DFT-r2SCAN run on Sn7TiO16 in Immm, #71, (1 0 0) facet, outermost layer 4 O, subsurface TiSn7O8, from the bulk band edges finished: IP = 8.2 eV
r²SCAN+rVV10 run on BiS2 in C2/m, #12, (3 1 -2) facet, outermost layer S, subsurface S and S, from the bulk band edges finished: IP = 5.3 eV